formula & space group & case & functional & remark & result \\
\hline
BaMg2Au & Cmcm & (001) surface, 8.4 Å film & BEEF-vdW & - & DOS within ~0.2 eV of EF 0.646 states/eV per atom \\
BaAg2SnS2Se2 & C2 & (100) surface, 12.3 Å film & r2SCAN+SOC & - & ionization energy 5.08 eV \\
CsTlBr2 & R-3m & Tl_i⁰ defect, 28-atom host supercell & WC & - & total spin moment ms of the cell 1 μ_B; highest spin moment of any atom 0.331 μ_B \\
BaPtCu & P-6m2 & Sr_Ba defect, on 1 of 8 sublattice sites & DFT-HSE06 & - & ΔE_sub 0.00 eV \\
HfSnS2Se2 & P-3m1 & Sb_Sn defect, on 1 of 4 sublattice sites & r2SCAN+D3(BJ) & - & ΔE_sub 1.13 eV \\
LaAu2ZnAl & I-4m2 & (100) surface, 8.4 Å film & DFT-HSE06 & doubtful: it includes the strain energy of another functional's geometry & surface energy σ 1.13 J/m2 \\
Ca10LiIn & P-1 & - & r2SCAN+SOC & doubtful: it includes the strain energy of another functional's geometry & energy relative to the composition-weighted average of Ca5In and Ca5Li in their C2/m forms -1.773 meV atom⁻¹ \\
Sc8AgGa2(110) surface & C2/m & slab thickness = 13.3 Å & DFT-PBEsol & - & WF 3.31 eV \\
CaLaPdCu & F-43m & V_Ca⁰ defect, 32-atom supercell, elemental reference states & DFT-HSE06 & doubtful: it includes the strain energy of another functional's geometry & defect formation enthalpy ΔHf 1.78 eV \\
Mg4Au5Cu & P4/mmm & Cd_Mg defect (8-fold site), on 1 of 16 sublattice sites & rev-vdW-DF2 & doubtful: it includes the strain energy of another functional's geometry & ΔE_sub 0.77 eV \\
Nb3Ni & Pm-3n & Fe_Ni defect, on 1 of 8 sublattice sites & r2SCAN-L & doubtful: it includes the strain energy of another functional's geometry & ΔE_sub 0.34 eV \\
ordered In0.2Ga0.8As & Cm & V_As⁰ defect (site 3 of 5), 30-atom host supercell & DFT-PBEsol & doubtful & total spin moment ms of the cell 0.333 μ_B; highest spin moment of any atom 0.033 μ_B \\
Au2In6Sn(10-10) surface & P-3m1 & slab thickness = 4.0 Å & DFT-r2SCAN & - & average nearest-neighbor distance 2.779 angstrom; slab thickness between the outermost nuclei 3.633 angstrom; minimum nearest-neighbour distance 2.716 angstrom \\
CaScB4(11-20) surface & P6/mmm & slab thickness = 6.3 Å & DFT-HSE06 & - & DOS within ~0.2 eV of EF 0.140 states/eV per atom \\
CuBiTe3 & Cmc21 & - & PET-OMAD-S+D3(BJ) (machine-learned potential) & - & volume 30.1 A^3/atom \\
TaNiGe & Pnma & (001) surface, 10.7 Å film & DFT-HSE06 & - & DOS within ~0.2 eV of EF 0.478 states/eV per atom \\